| crystal | case | theory | remark | result |
|---|---|---|---|---|
| bare Cu(111) | N atom (in C6H16NSi; bonded to 2 C and Si) of reacted SiH3(NiPr2) (split into C6H16NSi (on Cu) and H (on Cu)), coverage 1.14 per nm² | r²SCAN+rVV10 | other products may be lower | distance from N to its nearest bonded C neighbour 1.46 angstrom; maximum N–C bond length 1.47 angstrom; bond distance R(N–Si) 1.72 angstrom; height above the topmost non-hydrogen atom of the adsorbate-free surface 3.3 angstrom |
| hydroxyl-covered monoclinic HfO₂(1̄11) with OH densities of 2.3 nm⁻² (terminal) and 2.3 nm⁻² (bridging) | N atom (in C8H21HfN2O; bonded to 2 C and Hf, and to Hf of the surface) of the adsorbed product of the step O-Hf(NEt2)3* + H2O → O-Hf(NEt2)2(OH)* + HNEt2 (earlier: Hf(NEt2)4 binds at O-H and loses NEt2 as HNEt2), coverage 0.76 per nm² | r²SCAN+rVV10 | the product may have lower forms | distance from N to its nearest bonded C neighbour 1.49 angstrom; maximum N–C bond length 1.50 angstrom; bond distance R(N–Hf) 2.19 angstrom; d(N–Hf_surf) 2.46 angstrom; height above the topmost non-hydrogen atom of the adsorbate-free surface 0.8 angstrom |
| non-crystalline Si₃N₄ functionalized with NH₂ at 4.3 groups/nm² and NH at 4.3 groups/nm² | N atom (bonded to 2 C and Sn; one of 3 alike) of intact adsorbed Sn(NMe2)4, coverage 0.86 per nm² | r²SCAN+rVV10 | one small patch, and a learned potential made the glass; the surface is metastable, as it has a lower form; partly dissociated, with a bond stretched by over 18%; a bond of the surface opens | distance from N to its nearest bonded C neighbour 1.44 angstrom; maximum N–C bond length 1.45 angstrom; bond distance R(N–Sn) 2.06 angstrom; height above the topmost non-hydrogen atom of the adsorbate-free surface 3.1 angstrom |
| a-SiO₂ with OH coverage of 4.1 nm⁻² | N atom (in a molecule with no bond to the surface; bonded to 2 C and Si; accepting an H bond from O) of intact adsorbed trimethyl(pyrrolidino)silane, coverage 0.69 per nm² | r²SCAN+rVV10 | one small patch, and a learned potential made the glass; the surface is metastable, as it has a lower form; at best metastable, as a reacted form is lower | distance from N to its nearest bonded C neighbour 1.49 angstrom; maximum N–C bond length 1.50 angstrom; bond distance R(N–Si) 1.77 angstrom; H···A hydrogen-bond length (accepted from O) 1.51 angstrom; height above the topmost non-hydrogen atom of the adsorbate-free surface 0.6 angstrom |
| (0001)-oriented α-Al₂O₃ with its surface hydroxylated to 15.3 bridging OH per nm² | N atom (bonded to 2 C and Zr) of intact adsorbed Zr(NMe2)4, coverage 0.73 per nm² | r²SCAN+rVV10 | - | distance from N to its nearest bonded C neighbour 1.44 angstrom; maximum N–C bond length 1.45 angstrom; bond distance R(N–Zr) 2.09 angstrom; height above the topmost non-hydrogen atom of the adsorbate-free surface 4.7 angstrom |
| bare amorphous InGaZnO4 | N atom (in C2H6N; bonded to 2 C, and to Ga of the surface) of the adsorbed product of the step Ta(NMe2)5 → Ta(NMe2)4* + NMe2*, coverage 0.86 per nm² | r²SCAN+rVV10 | one small patch, and a learned potential made the glass; the product may have lower forms | distance from N to its nearest bonded C neighbour 1.47 angstrom; maximum N–C bond length 1.48 angstrom; d(N–Ga_surf) 1.89 angstrom; height above the topmost non-hydrogen atom of the adsorbate-free surface 0.6 angstrom |
| gaseous N,N'-diisopropyl-N'',N''-dimethylguanidine (Hguan) | N atom (bonded to 3 C), isolated molecule | r²SCAN+rVV10 | - | distance from N to its nearest bonded C neighbour 1.39 angstrom; maximum N–C bond length 1.46 angstrom |
| gaseous bis(1-dimethylamino-2-propoxo)nickel (Ni(dmap)2) | N atom (bonded to 3 C and Ni; one of 2 alike), isolated molecule | r²SCAN+rVV10 | - | distance from N to its nearest bonded C neighbour 1.47 angstrom; maximum N–C bond length 1.49 angstrom; bond distance R(N–Ni) 1.92 angstrom |
| pristine monoclinic ZrO₂(1̄11) | N atom (in C3H8N; bonded to 2 C, and to Zr of the surface) of the adsorbed product of the step Hf(NEtMe)4 → Hf(NEtMe)3* + NEtMe*, coverage 0.75 per nm² | r²SCAN+rVV10 | the product may have lower forms | distance from N to its nearest bonded C neighbour 1.44 angstrom; maximum N–C bond length 1.45 angstrom; d(N–Zr_surf) 2.06 angstrom; height above the topmost non-hydrogen atom of the adsorbate-free surface 1.3 angstrom |
| bare wurtzite ZnO(101̄0) surface | N atom (in C2H6N; bonded to 2 C, and to Zn of the surface) of the adsorbed product of the step Hf(NMe2)4 → Hf(NMe2)3* + NMe2*, coverage 0.75 per nm² | r²SCAN+rVV10 | the product may have lower forms | distance from N to its nearest bonded C neighbour 1.42 angstrom; maximum N–C bond length 1.45 angstrom; d(N–Zn_surf) 1.91 angstrom; height above the topmost non-hydrogen atom of the adsorbate-free surface 2.0 angstrom |
| bare RuAl(110) | N atom (bonded to 2 C and Hf) of intact adsorbed HfCp(NMe2)3, coverage 1.00 per nm² | r²SCAN+rVV10 | partly dissociated, with a bond stretched by over 18%; at best metastable, as a reacted form is lower | distance from N to its nearest bonded C neighbour 1.44 angstrom; maximum N–C bond length 1.45 angstrom; bond distance R(N–Hf) 2.09 angstrom; height above the topmost non-hydrogen atom of the adsorbate-free surface 4.6 angstrom |
| adsorbate-free Rh(111) | N atom (in C6H18N3Sn; bonded to 2 C and Sn, and to Rh of the surface; one of 2 alike) of reacted Sn(NMe2)4 (split into C6H18N3Sn (on Rh) and C2H6N (on Rh)), coverage 1.01 per nm² | r²SCAN+rVV10 | other products may be lower | distance from N to its nearest bonded C neighbour 1.46 angstrom; maximum N–C bond length 1.47 angstrom; bond distance R(N–Sn) 2.17 angstrom; d(N–Rh_surf) 2.15 angstrom; height above the topmost non-hydrogen atom of the adsorbate-free surface 2.3 angstrom |
| clean Si(100)-p(2×2) with buckled dimers | N atom (bonded to 2 C and Ta; one of 3 alike) of intact adsorbed Ta(NMe2)5, coverage 0.85 per nm² | r²SCAN+rVV10 | partly dissociated, with a bond stretched by over 18%; at best metastable, as a reacted form is lower | distance from N to its nearest bonded C neighbour 1.45 angstrom; maximum N–C bond length 1.46 angstrom; bond distance R(N–Ta) 1.96 angstrom; height above the topmost non-hydrogen atom of the adsorbate-free surface 3.3 angstrom |
| Ir(111) slab with a p(2×2) array of O adatoms in threefold fcc positions (¼ monolayer) | N atom (in C6H19N3Si; bonded to 2 C and Si) of reacted SiH(NMe2)3 (rearranged), coverage 0.98 per nm² | r²SCAN+rVV10 | other products may be lower | distance from N to its nearest bonded C neighbour 1.44 angstrom; maximum N–C bond length 1.46 angstrom; bond distance R(N–Si) 1.70 angstrom; height above the topmost non-hydrogen atom of the adsorbate-free surface 3.4 angstrom |
| 0.25 ML O(hcp)/Ru(0001)-(2×2) | N atom (bonded to 2 C, and to Ru of the surface) of intact adsorbed imidazole, coverage 0.99 per nm² | r²SCAN+rVV10 | - | distance from N to its nearest bonded C neighbour 1.33 angstrom; maximum N–C bond length 1.38 angstrom; d(N–Ru_surf) 2.17 angstrom; height above the topmost non-hydrogen atom of the adsorbate-free surface 1.0 angstrom |
| adsorbate-free W(110) | N atom (in C8H24N4Ta; bonded to 2 C and Ta, and to W of the surface; one of 3 alike) of reacted Ta(NMe2)5 (split into C8H24N4Ta (on W) and C2H6N (on W)), coverage 0.88 per nm² | r²SCAN+rVV10 | other products may be lower | distance from N to its nearest bonded C neighbour 1.46 angstrom; maximum N–C bond length 1.48 angstrom; bond distance R(N–Ta) 2.21 angstrom; d(N–W_surf) 2.40 angstrom; height above the topmost non-hydrogen atom of the adsorbate-free surface 2.5 angstrom |